DFT results

## BaSi(PO4)2 in C2/m
HSE results
calculated least direct gap: 7.47 eV